Compound; System; Theory; Remark; Result
HCOOH* → HCOO* + H* on Mo(321) precovered with 2.7 CH2CHCH2/nm²; surface cell area 1.11 nm²; optB88-vdW//rev-vdW-DF2; the same calculation in rev-vdW-DF2 missed its lab check on clean surfaces' barriers; "activation barrier from the adsorbed reactant 0.29 eV; reverse activation barrier from the separately adsorbed products 1.58 eV; energy of the transition state less that on the clean surface, both relative to the gas -0.30 eV"
reaction AlCl3* → AlCl2* + Cl* on Al-terminated γ-TiAl(110) precovered with 17.5 Al per nm²; surface cell area 1.37 nm²; rev-vdW-DF2; this method missed its lab check on clean surfaces' barriers; "activation barrier from the adsorbed reactant 0.22 eV; energy of the transition state relative to the gas-phase reactant -1.28 eV; energy of the transition state less that on the clean surface, both relative to the gas 0.51 eV"